[r²SCAN + Landauer transport] Mn substituting for Ru at the Σ5 (310)[001] symmetric tilt grain boundary in CsCl-type RuAl, 3.55 solute atoms per nm² (remark: this method missed its lab check on pure metals' clean boundaries; what a magnetic solute adds depends strongly on the functional; may not be converged): specific resistance added to the clean boundary's = -0.060 fΩ m², specific resistance = 2.33 fΩ m², mean electron reflection probability = 75.3 %, Landauer conductance per area = 0.3230 ×10¹⁵ S/m²
[LAK + Landauer transport] interstitial-site S at the 70° asymmetric boundary joining (10 -6 -4 1) and (8 -6 -2 -9) grain surfaces in Ru (hcp), 76 sites prescreened with a machine-learned potential, this one at rank 55 from the most stable, 0.99 solute atoms per square nanometre (remark: the same calculation in r2SCAN missed its lab check on pure metals' clean boundaries): specific resistance added to the clean boundary's = 0.132 fΩ m², specific resistance = 0.897 fΩ m², mean electron reflection probability (incident from the (10 -6 -4 1) grain) = 56.0 %, mean electron reflection probability (incident from the (8 -6 -2 -9) grain) = 61.3 %, Landauer conductance per area = 0.6535 ×10¹⁵ S/m²
[PBEsol + Landauer transport] Cl at the 52.2° Σ75 (3 -4 0)/(2 -11 10) asymmetric GB in bcc Mo, putative ground state, 2.69 solutes/nm² (remark: the same calculation in r2SCAN missed its lab check on pure metals' clean boundaries; the solute changed the boundary's structure): specific resistance added to the clean boundary's = 0.194 fΩ m², specific resistance = 1.10 fΩ m², mean electron reflection probability (incident from the (3 -4 0) grain) = 57.5 %, mean electron reflection probability (incident from the (2 -11 10) grain) = 56.9 %, Landauer conductance per area = 0.5201 ×10¹⁵ S/m²
[LAK + Landauer transport] Ti at the Σ9 (114)[1-10] symmetric tilt grain boundary in fcc Cu, substituting for Cu, 0.92 solute atoms per nm² (remark: the same calculation in r2SCAN missed its lab check on pure metals' clean boundaries; a lower structure may exist; may not be converged): specific resistance added to the clean boundary's = 0.148 fΩ m², specific resistance = 0.270 fΩ m², mean electron reflection probability = 23.4 %, Landauer conductance per area = 0.8649 ×10¹⁵ S/m²